Computed values

2×1-reconstructed silicon (100) surface with each dimer capped by one NH₂ and one H, every NH₂ at the same end along the row, reaction N-H* + SiH2(NEt2)2 → N-SiH2(NEt2)* + HNEt2 (first ligand exchange), 1.18 nm² cell by HSE06-D3(BJ)//r2SCAN+rVV10 with a ωB97M-V cluster correction (remark: r2SCAN+rVV10 missed its lab check on barriers; a higher saddle may lie on the way; crowded by its periodic images; the by-product is still bonded) => E_a,rev (from adsorbed products) 0.52 eV
intact Si–O bond near the interface between HfSiO₄ and Si(001), 0.1 Å into the Si from interface 1, the upper (001) face of Si against HfSiO4, total charge 0, reaction: Si-O + HF → Si-F + H-O by r2SCAN (remark: one path at one site in one model; the end is hardly a minimum; not checked against measurements) => backward barrier 0.00 eV, E_FS − E_IS 1.62 eV
uncovered (0001) face of alpha-phase Al₂O₃, reaction AlMe2* → AlMe* + Me* (further dissociation; following AlMe3 → AlMe2* + Me*; the grafted Al is bonded to three O of the surface), 1.37 nm² cell by ωB97M-V//r2SCAN+rVV10 (remark: not checked against measurements; other bonds change too) => reverse activation barrier E_a(rev) 0.36 eV
As dangling bond (back-bonds to one As, one Ga and one In) near Al₂O₃ on In₀.₅Ga₀.₅As(001) with an As-terminated surface, 1.4 Å into the In0.5Ga0.5As from interface 2, the lower As-terminated (001) face of In0.5Ga0.5As against Al2O3, total charge 0, reaction: among the atoms of As-Cl + H2O, a step that breaks As-Cl, Al-O, Al-O and O-H and forms As-O, O-H, O-Al, Al-Cl and Al-O by RPBE (remark: one path at one site in one model; a more direct path may be much lower; an end point may not be fully relaxed; the climb out of an intermediate well exceeds this barrier; more than one step, with one saddle converged; not checked against measurements) => backward barrier 0.45 eV
N3≡Ga• dangling bond near the SiO₂/GaN polar-face interfaces, 0.7 Å into the GaN from interface 1, the Ga face, (0001), of GaN against SiO2, total charge 0, reaction: among the atoms of Ga-H + HF, a step that breaks Ga-O and F-H and forms Ga-F and H-H by r2SCAN+rVV10 (remark: one path at one site in one model; a more direct path may be much lower; the H2 is bound to the site; an end point may not be fully relaxed; the top is that of the reactants' approach, before the bond breaks; more than one step, with one saddle converged; the path dips below its end; not checked against measurements) => backward barrier 0.94 eV
amorphous Si₂N₂O with 1.7 × 10¹⁴ NH₂/cm², 3.4 × 10¹⁴ OH/cm² and 3.4 × 10¹⁴ NH/cm², etch step (*O)SiF3 + HF(g) + HF(g) → *OH + HF(g) + SiF4(g) (HF breaking the last Si-O back bond, with a second HF as the proton's relay; once the site has reacted with 2 HF; the site also has a dative bond to *NH2), at the Si that starts bonded to F at 1.64, F at 1.64, F at 1.67, N at 1.75 and O at 1.77 Å, whose 1.77 Å bond breaks, 1.18 nm² cell by r2SCAN+rVV10 (remark: this method missed its lab check on barriers; a higher saddle may lie on the way; its edge-sharing tetrahedra may be unusually reactive; one patch of a glass that a learned potential made; one site of one small amorphous model; the by-product is still bonded; the reference surface relaxed to a lower form; the relay never takes the proton; the surface is metastable, as it has a lower form) => reverse barrier height measured from the adsorbed product state 1.43 eV
clean NiO(100) surface, etch step CF3I(g) → CF3 (near the surface, with no covalent bond to it) + I (on 2 Ni) (CF3I breaking its C-I bond), 1.38 nm² cell by rev-vdW-DF2//r2SCAN+rVV10 (remark: not checked against measurements; a structure isn't fully relaxed; its electronic state is in doubt; no Hubbard U; the product is barely a minimum) => barrier height for the reverse reaction -0.01 eV
(101) face of α-cristobalite (SiO₂) bearing 4.9 single silanols (≡Si–OH) per square nanometre, reaction O-H* + BCl3 + MeNH2 → O-BCl2* + MeNH2·HCl (first ligand exchange), 1.63 nm² cell by HSE06-D3(BJ)//r2SCAN+rVV10 with a ωB97M-V cluster correction (remark: r2SCAN+rVV10 missed its lab check on barriers; a barrierless path may exist; a higher saddle may lie on the way; the saddle covers only a later part of the step; the saddle covers only part of the step) => E_a,rev (from adsorbed products) 0.13 eV
clean AlN (101̄0), reaction Ga(CH3)3(g) → Ga(CH3)2* + CH3* (dissociative adsorption; Ga(CH3)2 goes to the N atom and CH3 to the Al atom) at two top atoms that face each other across a trough (bare Al and bare N), 1.23 nm² cell by rev-vdW-DF2//r2SCAN+rVV10 (remark: r2SCAN+rVV10 missed its lab check on barriers; a higher saddle may lie on the way; the saddle covers only a later part of the step; the saddle covers only part of the step; the saddle may be that of another motion) => reverse activation barrier E_a(rev) 0.44 eV
hydrogen-covered (0001) face of 4H-SiC with bilayer-high surface steps, reaction SiH4(g) + H* → SiH3* + H2(g) (exchange with a surface group; the molecule's Si atom gives one of its own H atoms to the leaving group, and takes the surface's) at a surface C atom at a step's edge, 2.62 nm² cell by ωB97M-V//r2SCAN+rVV10 with a CCSD(T) cluster correction (remark: not checked against measurements; a higher saddle may lie on the way; the saddle covers only a later part of the step; the saddle covers only part of the step) => activation energy of the reverse reaction starting from the adsorbed products 2.87 eV
dimerized Si₀.₅Ge₀.₅(100)-(2×1) with all dimer atoms singly capped by chlorine, etch step (*Si)GeCl3 + *Si-Cl → *Si-*Si + GeCl4(g), where the two that stay were already bonded before the step (GeCl4 leaving, with a neighbour's Cl; once the site has reacted with 2 HCl), at the Ge that starts bonded to Cl at 2.15, Cl at 2.16, Cl at 2.16 and Si at 2.45 Å, whose 2.45 Å bond breaks, 1.22 nm² cell by RPBE//r2SCAN+rVV10 (remark: r2SCAN+rVV10 missed its lab check on barriers; a higher saddle may lie on the way; includes the strain of a crowded layer; may include the relief of strain in an etched pit; one random arrangement of the alloy; the saddle covers only part of the step) => reverse barrier height measured from the adsorbed product state 0.07 eV
a Si dangling bond (backed by two Si and one Ge) near the interface of SiO2 on Si0.5Ge0.5(001) strained to Si, 0.8 Å into the Si0.5Ge0.5 from interface 2, total charge +1, reaction: Si-H + H on an anion → bare Si + H2 by HSE06 (remark: one path at one site in one model; the H2 is bound to the site; this method missed its lab check) => backward barrier 0.27 eV
near-interfacial V_O in an amorphous Hf₀.₅Zr₀.₅O₂/SiO₂ bilayer, both layers amorphous, 1.2 Å into the amorphous Hf0.5Zr0.5O2 from interface 1, total charge 0, reaction: the O vacancy + H2 → 2 H on its cations by RPBE (remark: one path at one site in one model; the H2 is bound to the site; not checked against measurements) => backward barrier 1.74 eV
oxygen vacancy near the GeO₂/Ge(001) interface, 1.9 Å into the amorphous GeO2 from interface 1, total charge +1, reaction: Ge-H-Ge → Ge-Ge + H on a nearby anion by r2SCAN (remark: one path at one site in one model; the products have a lower arrangement; not checked against measurements) => backward barrier 2.34 eV, E_FS − E_IS -0.76 eV
interfacial Si dangling bond with two Si and one O neighbours at SiO₂ on Si₀.₇₅Ge₀.₂₅(001) coherently strained to Si, 0.7 Å into the Si0.75Ge0.25 from interface 2, total charge +1, reaction: Si-H → H in one of that atom's back bonds by HSE06 (remark: one path at one site in one model; the end is hardly a minimum; this method missed its lab check) => backward barrier 0.01 eV
O-vacancy center near the interface of a nitrided SiO₂ gate dielectric on polar-oriented 4H-SiC, 2.3 Å into the amorphous SiO2 from interface 1, the Si face, (0001), of 4H-SiC against nitrided SiO2, total charge +1, reaction: Si-H-Si → Si-Si + H on a nearby anion by r2SCAN (remark: one path at one site in one model; a higher saddle may be missing; the products have a lower arrangement; not checked against measurements) => backward barrier 1.27 eV